DFT results

[HSE06] hexagonal VB2, +3% uniaxial strain along [0001] (remark: without LO-TO splitting): highest optical phonon frequency at Γ = 962 cm^-1
[r2SCAN] Mg2Zn2S3Se (space group P3m1) (remark: without LO-TO splitting): highest optical phonon frequency at Γ = 390 cm^-1